First-principles data

With HSE12s, we obtain for Pt1 Sr1 Ti1 (P4/nmm) a calculated bandgap of 0.00 eV.
Calculations on AlB2 (P6/mmm) with GGA-PBEsol yield an average volume per atom of 8.5 Å^3/atom.
Calculations on Ta2V4C3N3 (P3m1) with MACE-MPA-0 (machine-learned potential) yield a bulk modulus K of 239 GPa.
Calculations on As1 Mo1 O6 Sr1 (P312) with LAK (remark: doubtful: it includes the strain energy of another functional's geometry) yield a formation energy of -2.21 eV/atom.
Calculations on Mg4CdS5 (I-4m2) with PET-OMAD-S (machine-learned potential) yield a lowest optical phonon frequency at Γ (imaginary shown as negative) of 51.99 cm-1, a mean phonon thermal conductivity κph at a temperature of 300 K of 8.847 W m-1 K-1, a lattice thermal conductivity κ⊥ (normal to c) at room temperature of 11.01 W m-1 K-1 and an average lattice thermal conductivity of the isotopically pure crystal at room temperature of 9.092 W m-1 K-1.
Calculations on ordered Sn0.25Ge0.125Si0.625 (Cmm2) with r2SCAN+SOC yield an average volume per atom of 23.7 Å^3/atom.
With HISS+SOC, we obtain for As1 Ge1 Nb1 (P4/nmm) a calculated bandgap of 0.00 eV.
With r²SCAN, we obtain for Pt3 Rb2 Te4 (Fmmm) an average volume per atom of 32.6 Å^3/atom.
Calculations on As1 O4 Sc1 (I41/a) with MACE-MPA-0 (machine-learned potential) yield a Hill shear modulus of 57.72 GPa, a Young's modulus (Voigt–Reuss–Hill average) of 154.0 GPa, an elastic tensor component C11 of 304.0 GPa, an elastic tensor component C12 of 128.3 GPa, an elastic tensor component C13 of 100.2 GPa and an elastic tensor component C33 of 181.4 GPa.
Calculations on ordered In0.25Al0.5Ga0.25As0.5Sb0.5 (Pm) (+0.75% biaxial strain in the (010) plane) with r²SCAN (remark: without LO-TO splitting) yield a highest Γ-point phonon frequency of 347 cm-1.
Calculations on ordered Rb0.25K0.75NaS (I4mm) with AM05 yield an average volume per atom of 26.6 Å^3/atom.
With GGA-PBEsol, we obtain for As1 Ga4 N3 (P3m1) a DOS within ~0.2 eV of EF of 0.157 states/eV per atom.
Calculations on Ti2Mo2CN (Imm2) with GGA-PBEsol yield a polycrystalline longitudinal sound velocity of 7.011 km s⁻¹, an isotropic aggregate VS of 3.769 km s⁻¹ and a θD from the mean sound velocity of 543.7 K.
With r²SCAN, we obtain for N1 P1 Y10 (P2/m) (+1% biaxial strain in the (001) plane) a lowest optical phonon frequency at Γ (imaginary shown as negative) of 31.98 cm-1.
Calculations on ordered Cs0.5Na0.5MgSb (P-3m1) with HSE yield a lowest optical phonon frequency at Γ (imaginary shown as negative) of 45.55 cm-1.
Calculations on InGaAl2N4 (P-42m) with HSE yield a calculated bandgap of 3.13 eV.
With r2SCAN+D3(BJ), we obtain for Hf2 Se6 Sn1 (P-3m1) (+1.5% biaxial strain in the (0001) plane) an elastic strain energy of 5.016 meV/atom and an average of the two in-plane principal stresses (tension taken as positive) of 2.037 GPa.
With TASK, we obtain for C2 Cd1 Ni1 O6 (R-3) (+2% biaxial strain in the (0001) plane) a largest local magnetic moment (spin contribution) of 1.750 Bohr magnetons.
With PET-OMat-S (machine-learned potential), we obtain for Br1 Cl3 K2 Pd1 (Amm2) a formation energy of -1.49 eV/atom.
Calculations on C2 Mo3 (R-3c) with r²SCAN yield a DOS within ~0.2 eV of EF of 0.715 states/eV per atom.
Calculations on Nb1 Rb3 Se4 (I-43m) with GGA-PBEsol yield a lowest optical phonon frequency at Γ (imaginary shown as negative) of 37.97 cm-1, a ⟨ε∞⟩ of 4.387, an orientationally averaged refractive index in the long-wavelength limit of 2.095 and a Δn (ne − no) of 0.000.
With HSE, we obtain for Ca1 La1 Ru2 Sn2 (P4mm) an average volume per atom of 24.4 Å^3/atom.
Calculations on Al1 Br6 Rb1 (P1) with LDA yield an average volume per atom of 34.0 Å^3/atom.
With HSE, we obtain for Y3 Zr1 (Pm-3m) a DOS within ~0.2 eV of EF of 1.251 states/eV per atom and an average Fermi velocity of 2.660 10⁵ m/s.
With GGA-PBEsol, we obtain for Cd1 S1 Se2 Sn3 Te1 (Amm2) a lowest optical phonon frequency at Γ (imaginary shown as negative) of 21.49 cm-1.
Calculations on Pt1 S3 Se5 Sn3 (P3m1) with r²SCAN yield a direction-averaged hole mass mh (harmonic mean) of 1.169 m0.
Calculations on O1 Y6 (P-31m) with GGA-PBEsol yield a bulk modulus K of 54 GPa.
Calculations on ordered Zn0.25Cd0.75S0.25Se0.25Te0.5 (Cm) with r2SCAN+D3(BJ) (remark: doubtful: it includes the strain energy of another functional's geometry) yield a ΔE_mix vs. I-42m Cd4SSeTe2 and I-42m Zn4SSeTe2 of 3.547 meV/atom.
With LDA, we obtain for Te4 V1 W1 (Amm2) a magnetic moment per atom of 0.15 Bohr magnetons per atom.
Calculations on K1 Lu1 O2 (P63/mmc) with HSE yield a lowest optical phonon frequency at Γ (imaginary shown as negative) of 40.34 cm-1.
Calculations on Ga5 Pd1 Sc1 (P4/mmm) with GGA-PBEsol (remark: without LO-TO splitting) yield a highest Γ-point phonon frequency of 247 cm-1.
With GGA-PBEsol, we obtain for ordered MgS0.25Se0.5Te0.25 (C2/m) a formation energy of -1.18 eV/atom.